Calculations on Ti4PdBi (C2/m, monoclinic) with r²SCAN yield a field gradient Vzz (Pd) of -10.7 ×10²¹ V/m², a field gradient's asymmetry (Pd) of 0.16, a quadrupole coupling size (Pd) of 170 MHz, a highest NQR line (Pd) of 50.9 MHz, a field gradient Vzz (Bi) of -3.05 ×10²¹ V/m² and a field gradient's asymmetry (Bi) of 0.59.
Calculations on Sc6Ga2CO (Fm-3m, cubic) with r²SCAN yield a field gradient Vzz (O) of 0.00 ×10²¹ V/m².